First-principles data

According to TM, Br substituting for O (site 3 of 4) in Zn3Ta2O8 (C2/c) (1 in 16) (remark: doubtful: it includes the strain energy of another functional's geometry) has a substitution energy E_sub of 4.6 eV.
According to OFR2, neutral Cl_i in SrBiO2Cl (P2_1/m) (30-atom cell) has a net spin magnetic moment per cell of 1 μB and a largest local magnetic moment (spin contribution) of 0.153 μB.
At the SevenNet-0 (machine-learned potential) level, ZrTi3Co4Ni4Zn4 (I222) (remark: doubtful: it relaxed to a cell whose proportions differ from the given one's by over 8%) shows a Hill-averaged shear modulus GH of 26.64 GPa, an aggregate Young's modulus Y (VRH) of 75.83 GPa, a highest zone-center phonon frequency of the computed cell of 237.6 cm-1, a formation energy referenced to the I-4m2 phases of TiCoNiZn and ZrCoNiZn of -5.965 meV per atom, a νH of 0.423 and an isotropic aggregate VP of 5.058 km/s.
At the HISS level, a (010) slab of SrZrSe3 (Pnma) (3.9 Å film) shows an ionization potential of 7.0 eV.
At the hybrid DFT (HSE06) level, a (11-20) slab of Y4PdCu2Zn (R-3m) (7.3 Å film) shows a calculated band-gap energy of 0.0 eV.
According to DFT-LDA, SrNiSi2 (R-3m) (remark: doubtful: it includes the strain energy of another functional's geometry) has a formation energy from the elements of -0.6 eV atom⁻¹.
At the DFT (r2SCAN) level, Ga substituting for Sn (site 2 of 4) in Sn4Si3Ge5 (Cm) (25% Ga) shows a lattice parameter a of 21.43 Å, a unit cell dimension b of 4.073 Å, a lattice parameter c of 6.833 Å, a mean distance between the dopant and its 4 nearest neighbours of 2.531 Å and a volumetric strain based on volume per atom of -3.899 %.
According to DFT-LDA, MgCo2BiO6 (R3) has a D(E) averaged from about 0.4 eV below to about 0.4 eV above EF of 0.458 states/eV per atom.